GaSb (110) (F-43m)/CdS (110) (F-43m) junction
functional: r²SCAN+rVV10 with HSE06 band edges
barrier height for holes going from GaSb to CdS: 2.03 eV
barrier height for electrons going from CdS to GaSb: 0.536 eV

CuInO2 (01-12) (R-3m)/GdInO3 (10-10) (P6_3cm) junction
functional: r²SCAN+rVV10 with HSE06 band edges
remark: 4f levels left out
barrier height for holes going from CuInO2 to GdInO3: 1.72 eV
barrier height for electrons going from GdInO3 to CuInO2: -0.133 eV

TiS3 (001) (P2_1/m)/SnO2 (110) (P4_2/mnm) junction, lattice match 2
functional: r²SCAN+rVV10 with HSE06 band edges
barrier height for holes going from TiS3 to SnO2: 2.99 eV
barrier height for electrons going from SnO2 to TiS3: 1.23 eV

I-42m Zr3GeO8(103) on P-4m2 AlInP2(100) [zincblende (110)]
functional: r²SCAN+rVV10 with HSE06 band edges
barrier height for holes going from Zr3GeO8 to AlInP2: -2.73 eV
barrier height for electrons going from AlInP2 to Zr3GeO8: 0.798 eV

AlSb (111)B (F-43m)/MoSe2 (0001) (P6_3/mmc) junction
functional: r²SCAN+rVV10 with HSE06 band edges
barrier height for holes going from AlSb to MoSe2: -0.0374 eV
barrier height for electrons going from MoSe2 to AlSb: 0.115 eV

PbZrO3 (001) (Pbam)/BaTiO3 (11-20) (R3m) junction
functional: r²SCAN+rVV10 with HSE06 band edges
barrier height for holes going from PbZrO3 to BaTiO3: 1.91 eV
barrier height for electrons going from BaTiO3 to PbZrO3: 1.78 eV

P-1 Nb2Se9(001) on Immm K2PtS2(001)
functional: r²SCAN+rVV10 with HSE06 band edges
barrier height for holes going from Nb2Se9 to K2PtS2: 0.0298 eV
barrier height for electrons going from K2PtS2 to Nb2Se9: -0.887 eV

KLaO2 (10-14) (R-3m)/Si (110) (Fd-3m) junction, lattice match 2
functional: r²SCAN+rVV10 with HSE06 band edges
barrier height for holes going from KLaO2 to Si: -1.68 eV
barrier height for electrons going from Si to KLaO2: 2.33 eV

IrF3 (01-12) (R-3c)/ZnO (10-10) (P6_3mc) junction
functional: r²SCAN+rVV10 with HSE06 band edges
barrier height for holes going from IrF3 to ZnO: 0.820 eV
barrier height for electrons going from ZnO to IrF3: 1.53 eV

Bi2Se3 (0001) (R-3m)/Al2O3 (0001) (R-3c) junction
functional: r²SCAN+rVV10 with HSE06 band edges
barrier height for holes going from Bi2Se3 to Al2O3: 1.33 eV
barrier height for electrons going from Al2O3 to Bi2Se3: -6.65 eV

P-3m1 HfS2(0001) on Pnnm InS(101)
functional: r²SCAN+rVV10 with HSE06 band edges
barrier height for holes going from HfS2 to InS: -0.976 eV
barrier height for electrons going from InS to HfS2: -1.02 eV

BaF2 (110) (Fm-3m)/Cu2CdGeTe4 (110) (I-42m) junction
functional: r²SCAN+rVV10 with HSE06 band edges
barrier height for holes going from BaF2 to Cu2CdGeTe4: -4.45 eV
barrier height for electrons going from Cu2CdGeTe4 to BaF2: 3.86 eV

GaN (100) (F-43m)/BaO (100) (Fm-3m) junction
functional: r²SCAN+rVV10 with HSE06 band edges
barrier height for holes going from GaN to BaO: 0.431 eV
barrier height for electrons going from BaO to GaN: 0.208 eV

NbFeSb (110) (F-43m)/Sb2Se3 (100) (Pnma) junction
functional: r²SCAN+rVV10 with HSE06 band edges
barrier height for holes going from NbFeSb to Sb2Se3: 0.608 eV
barrier height for electrons going from Sb2Se3 to NbFeSb: 0.523 eV

Na4OI2 (001) (I4/mmm)/Si (110) (Fd-3m) junction, lattice match 2
functional: r²SCAN+rVV10 with HSE06 band edges
barrier height for holes going from Na4OI2 to Si: -0.578 eV
barrier height for electrons going from Si to Na4OI2: 2.03 eV

Cs2PbCl6 (111) (Fm-3m)/ThSiO4 (100) (I4_1/amd) junction
functional: r²SCAN+rVV10 with HSE06 band edges
barrier height for holes going from Cs2PbCl6 to ThSiO4: -0.599 eV
barrier height for electrons going from ThSiO4 to Cs2PbCl6: -4.98 eV